{"compound": "potassium tetrachlorogallate", "space_group": "No. 62", "method": "r²SCAN+rVV10", "electron band mass [m_e]": 0.59}
{"compound": "Cs2SrZnCl6", "space_group": "No. 225", "method": "r²SCAN+rVV10", "electron band mass [m_e]": 0.45}
{"compound": "CaSn2O3", "space_group": "No. 62", "method": "r²SCAN+rVV10", "electron band mass [m_e]": 0.51}
{"compound": "RbGaCl4", "space_group": "Pnma", "method": "r²SCAN+rVV10", "electron band mass [m_e]": 0.60}
{"compound": "C20H12B2Br2", "space_group": "No. 14", "method": "r²SCAN+rVV10", "electron band mass [m_e]": 12.00}
{"compound": "BaCoWO6", "space_group": "C2", "method": "r²SCAN+U", "electron band mass [m_e]": 15.00}
{"compound": "CsK2LiBr4", "space_group": "No. 63", "method": "r²SCAN+rVV10", "electron band mass [m_e]": 0.40}
{"compound": "YTi2TaO8", "space_group": "No. 12", "method": "r²SCAN", "electron band mass [m_e]": 1.60}
{"compound": "Tl3Dy2AcTe6", "space_group": "No. 12", "method": "r²SCAN+rVV10", "electron band mass [m_e]": 0.62}
{"compound": "Li3CrCl6", "space_group": "No. 148", "method": "r²SCAN+U", "electron band mass [m_e]": 8.50}
{"compound": "LaFePoO6", "space_group": "No. 163", "method": "r²SCAN+U", "electron band mass [m_e]": 1.30}
{"compound": "Cs2Pb3F8", "space_group": "No. 12", "method": "r²SCAN", "electron band mass [m_e]": 0.74}
{"compound": "TeCl", "space_group": "C2/m", "method": "r²SCAN+rVV10", "electron band mass [m_e]": 0.33}
{"compound": "Ca3BiI3", "space_group": "No. 221", "method": "r²SCAN+rVV10", "electron band mass [m_e]": 0.45}
{"compound": "Ba3SmRhO6", "space_group": "No. 167", "method": "r²SCAN", "electron band mass [m_e]": 2.30}
{"compound": "InGa2N3", "space_group": "No. 36", "method": "r²SCAN", "electron band mass [m_e]": 0.14}
{"compound": "C17H10AgF5N4O2", "space_group": "P-1", "method": "r²SCAN+rVV10", "electron band mass [m_e]": 3.50}
{"compound": "Ga2SbAs", "space_group": "I-42d", "method": "r²SCAN+rVV10", "electron band mass [m_e]": 0.05}
{"compound": "K3NdHo2Te6", "space_group": "No. 12", "method": "r²SCAN+rVV10", "electron band mass [m_e]": 0.48}
{"compound": "C15H14Br2N2O3", "space_group": "P-1", "method": "r²SCAN+rVV10", "electron band mass [m_e]": 4.80}
{"compound": "C7H12Ag3N3O6S", "space_group": "P-1", "method": "r²SCAN+rVV10", "electron band mass [m_e]": 6.00}
{"compound": "monoclinic LaMn7O12", "method": "HSE06", "electron band mass [m_e]": 0.83}
{"compound": "Sr6Te3SeS2", "space_group": "No. 12", "method": "r²SCAN+rVV10", "electron band mass [m_e]": 0.39}
{"compound": "CaWBO5", "space_group": "C2/c", "method": "r²SCAN+U", "electron band mass [m_e]": 1.90}